Task: estimate the DFT-HSE06 result for Al adsorbed on free-standing monolayer 1T-HfSe$_2$ (remark: such sites, shapes and spins missed their lab check).
Answer: out-of-plane height of Al above the monolayer's outer atomic plane in the +1 charge state 1.76 Å and Bader charge of Al for the defect in charge state +1 0.89 e